DFT results

Formula; Symmetry; Method; Density of states within about 0.4 eV of the Fermi energy [states/eV per atom]; Spin polarization P close to the Fermi level [%]; Largest local spin magnetic moment μ_spin [μB]
MoS₄V; P-6m2; PBE+D3(BJ); 0.296; -19.00; 0.603